Formula; Symmetry; Case; Method; Remark; Result
w-AlN; -; scandium-vacancy pair (Sc_{Al}–V_{N}), charge +2, spin 1/2, about Cs symmetry, nucleus: Sc with 3 N at 2.01 to 2.06 Å, part of the defect and with the most spin; DD-PBE0 on HSE06 geometries; not checked against measurements; nuclear quadrupole coupling constant of ⁴⁵Sc -29.1 MHz
SiO2(101) (α-cristobalite, 4.9 single silanols/nm²); -; "band of the Hf-Cl stretch of Cl bonded to Hf (mixed with the bend of OH bonded to C and Hf; one mode per cell) at the reacting site after the step O-HfCl3* + glycol → O-HfCl2(OCH2CH2OH)* + HCl (earlier: HfCl4 binds at O-H and loses Cl as HCl), cell covering 1.6 square nanometres"; DFT-PBEsol; "not checked against measurements; another conformer than in r2SCAN+rVV10; the product may have lower forms; less sure, as it couples to atoms that were held"; IR intensity per cell with the field normal to the surface 24 km/mol
oxidation of the Si–Ge bond in SiH2(OH)-GeH3 (a cluster model of SiGe) by aqueous H2O2 in the presence of NH3; -; multi-step oxidation pathway, 3 extra explicit waters, 1 mol L⁻¹ pre-associated etchant; ωB97M-V/C-PCM//B3LYP-D4; "this method missed its lab check; ωB97M-V's barriers for Ge and SiGe are far above those from measured etch rates"; "largest free energy barrier at 25 °C measured from the reactants or any preceding minimum 45.0 kJ/mol; log10 of the Eyring rate constant per bond (s⁻¹) at 25 °C and 1 M preassociated etchant 4.9"
reaction AlH3(N(CH3)3)* → AlH3* + N(CH3)3* on Rh(111) precovered with 2.5 Me-amd per nm²; -; 1.57 nm² cell, Me-amd: N,N'-dimethylacetamidinate; r2SCAN+rVV10//rev-vdW-DF2; "the same calculation in rev-vdW-DF2 missed its lab check on clean surfaces' barriers; no saddle, and the path may rise further; the slab's lower magnetic state isn't used"; apparent barrier along the proposed path, referenced to the gas-phase reactant -2.39 eV
In-Ga-Zn oxide (amorphous, 2:1:3 metal atomic ratio); -; "Zn atom (bonded to 5 O; to 4 O without the defect; 3.44 Å from the defect) at interstitial H (charge -1; as H on metal; nearest metals Ga at 1.6 Å, In at 1.9 Å, Zn at 2.7 Å, Zn at 3.0 Å and Ga at 3.2 Å)"; DFT-r2SCAN; "not checked against measurements; a learned potential made the glass; usually not the lowest form at this charge; without the cell's charged background, about 0.2 eV higher per unit of positive charge; with the core hole its sign may differ"; "initial-state Zn 1s core-level binding energy shift relative to the Zn average in the defect-free film -0.55 eV; ΔE_B(Zn 1s, initial state) with respect to the same site in the defect-free cell -0.39 eV"
MoS2; -; primary knock-on sulfur atom, 2H, 3-fold Mo-coordinated PKA, 150 atoms, T = 0 K, r2SCAN+rVV10 lattice constants, PKA direction [-0.11 -0.89 1 -0.55] at 104° to a bond, impact parameter 1.1 Å on the S atom 4.7 Å ahead, one run, E_PKA = 14.3 eV; r2SCAN molecular dynamics; -; recoil atom kinetic energy after 443.9 fs 0.65 eV
the aqueous oxidation of the Si-C bond of Si(OH)F2-CH3 (a cluster model of a low-k organosilicate) by H2SO5; -; 3 further explicit waters, etchant at 1 mol/L, its parts already together, multistep oxidation; ωB97M-V/C-PCM//B3LYP-D4; "this method missed its lab check; B3LYP-D4 and ωB97M-V disagree, so the saddle may be misplaced; probably too high, as this functional overestimates saddles with a long O-O bond"; "largest free energy barrier at 25 °C measured from the reactants or any preceding minimum 160.3 kJ/mol; log10 of the Eyring rate constant per bond (s⁻¹) at 25 °C and 1 M preassociated etchant -15.3"
MoO on Mo3Si(110) with Si termination and an O precoverage of 11.8 per nm²; -; 1.35 nm² of surface per periodic cell; RPBE//rev-vdW-DF2; "the same calculation in rev-vdW-DF2 missed its lab check on clean surfaces; the surface itself rearranges; the layer rearranges into a higher form than its reference, and a lower one may exist; the layer has a lower arrangement that the search missed"; reaction energy of formation from solid molybdenum, gaseous H2O and gaseous H2 1.02 eV
bare Ru(0001); -; band of the symmetric C-H stretch of CH3 bonded to three Ru (one mode per cell) at the reacting site after the step InMe3 → InMe2* + Me*, 1.0 nm² cell; r2SCAN+rVV10; "not checked against measurements; the product may have lower forms"; IR intensity per cell with the field normal to the surface 0.0 km/mol
hexagonal La2O3; P-3m1; C on La's site, net spin 1 μB at charge -2 and 2 μB at charge -3, in a metastable form at charge -3; DFT-HSE06; "it has rearranged away from the named sites; one charge is never the lowest (negative U); the same atoms are lower as another defect; the host also self-traps holes; such energies were too low in their lab check"; classical (Franck-Condon) emission energy for radiative hole capture at charge -3 3.91 eV
initially bare GaN(10-10), after replacing 2 N by 3 O at 2.0 places per nm²; -; reaction 2 N(surface) + 3/2 O2(g) → 3 O(surface) + N2(g), simulation cell with a 0.99 nm² cross-section parallel to the surface; HSE06//r2SCAN+rVV10; not checked against measurements; integral reaction energy at this coverage, averaged from zero coverage -8.54 eV
P21/c monoclinic phase of HfO2 with Sr dopants on 6.25% of cation sites and Mo co-dopants on 6.25%; -; fully relaxed Hf28Sr2Mo2O64 supercell, one special quasi-random structure; DFT (LDA); not checked against measurements; calculated band-gap energy (counting any defect levels) 1.75 eV
clean In0.5Ga0.5As(110) surface; -; recoil ejection of In from the surface, kick 50° from the outward normal at a random open azimuth to the In atom with 3 In-As bonds to the surface, 0.71 Å below the highest atom, 1.46 nm² cell at 0 K, single trajectory after a 9.646 eV recoil; r2SCAN molecular dynamics; may be off, as the trajectory didn't conserve energy well; "kinetic energy of In along the surface normal at t = 164.8 fs 2.06 eV; kinetic energy of In along the surface normal at t = 193.19 fs 1.56 eV; kinetic energy of In along the surface normal at t = 228.95 fs 1.02 eV; kinetic energy of In along the surface normal at t = 269.92 fs 0.75 eV"
an O vacancy with added NH near the interface of amorphous SiO2 on amorphous InGaZnO4; -; 0.7 Å into the amorphous InGaZnO4 from interface 2; DFT-HSE06; "one site in one model; the passivant doesn't stay bonded at the defect"; "net spin magnetic moment in charge state +1 1 μB; largest local magnetic moment by Hirshfeld analysis, on N, charge state +1 0.78 μB"
F-43m SiGe host with magnesium incorporated at 3.12% of the silicon lattice positions (7.3×10²⁰ cm⁻³); -; ordered alloy, neutral dopants in a periodic supercell, undoped r2SCAN lattice parameters, without SOC; TASK on r2SCAN geometries; the same calculation in HSE06 missed its lab check; "m_opt (pristine host, rigid-band model, equal hole density) 0.321 mₑ; bare plasma frequency ω_p of the pristine host under rigid-band p-type doping to the same carrier density 2.51 eV"
amorphous In-Ga-Zn oxide (In:Ga:Zn = 2:1:2); -; metal atom (of those within 4 Å) whose 1s level changes most at interstitial H (charge +1); LAK ΔSCF on r2SCAN geometries; "not checked against measurements; a learned potential made the glass; some sites include a lasting rearrangement of the glass"; site-to-site variation (1σ) in the In 3d core-level shift across the 12 sites where the atom in question is In 0.24 eV
MoCl5 adsorbed on fluorinated bixbyite Y2O3(111), with 3.1 bridging F per nm²; -; coverage 0.52 per nm², intact; r2SCAN+rVV10; -; "q_ads (Bader, net) -0.54 e; adsorption-induced vacuum level shift 0.89 eV; magnitude of the net Hirshfeld spin moment on the adsorbate 1.02 μB"
vacuum-separated HfO2 (010) slab containing 6 cation planes and constructed from the antipolar orthorhombic structure (space group Pbca); -; indexed with a = 10.0 Å, b = 5.2 Å, c = 5.0 Å, no adsorbates; r2SCAN+rVV10; "not checked against measurements; it may have no barrier to the lower form; only metastable"; "E_surf (mean of both faces) 2.23 J/m^2; excess energy over the monoclinic bulk crystal (space group P21/c) 606.9 meV per cation; energy relative to the most stable structure found for this film 19 meV per cation; absolute value of the vacuum-level discontinuity across the film 0.00 eV"
clean W(110); -; band of the symmetric C-H stretch of CH2 bonded to C and Ru (2 modes per cell) at the reacting site after the step Ru(dmbd)(CO)3 → Ru(dmbd)(CO)2* + CO* (dmbd = 2,3-dimethylbutadiene), cell covering 1.1 square nanometres; DFT-PBEsol; the product may have lower forms; mean length of the bonds involved in the stretch 1.096 Å
β-Si3N4(0001) surface with 6.0 NH2 and 6.0 NH groups per nm²; -; "C atom (in C8H11O2Si; bonded to H and 2 C; one of 5 alike) of the adsorbed product of the step N-H* + SiPh(OMe)3 → N-SiPh(OMe)2* + MeOH, adsorbate coverage of 0.67 per nm²"; PBEsol ΔSCF on r2SCAN+rVV10 geometries; "not checked against measurements; the product may have lower forms"; core-level C 1s binding-energy shift (relative to C bonded to H and 2 C in gaseous SiPh(OMe)3, a mean over 2 such atoms) -1.15 eV
alpha-Al2O3; R-3c; sulfur atom occupying an oxygen lattice site (S_{O}), charge +1, spin 1/2, about C2 symmetry, nucleus: O with 4 Al at 1.83 to 1.98 Å, 2.91 Å from the atom with the most spin, mean of 2 alike; r2SCAN on HSE06 geometries; "this charge is never the stable one; in a test radical the isotropic part was over 25% off the all-electron value"; "a_iso(¹⁷O) -2.67 MHz; anisotropic ¹⁷O hyperfine coupling constant b (A∥ = a + 2b) -2.46 MHz"
CuAu-I GaAlAs2; -; barium atom occupying an aluminum lattice site (Ba_{Al}), ordered alloy, under the most favorable growth conditions for the defect, Δμ_Ba = -2.64 eV and Δμ_Al = -1.1 eV relative to the elemental phases; r2SCAN with HSE06 band edges + a polaron self-interaction correction; "not converged with the cell's size; not checked against measurements"; defect formation energy ΔH_D,q (q = 0, E_F = E_V) 3.51 eV
CuAl2; I4/mcm; free-standing 1.12 nm thick (101) film, 18 atomic layers, both faces Al-terminated and cut 0.34 Å above the next Cu layer, with 4.3 F atoms/nm² adsorbed in an ordered layer on the top face, 300 K, current along [010]; PBEsol on rescaled r2SCAN geometries; "not checked against measurements; for the clean film: partly reconstructed from the ideal cut"; G_bal/G_bal,clean along the same crystal direction 0.818
zinc-blende ZnS; F-43m; Fe on Zn's site; r2SCAN with HSE06 band edges; "a further charge may be stable; this method missed its lab check"; "q_max (stable charge states) 1 e; minimum stable charge q_min -1 e"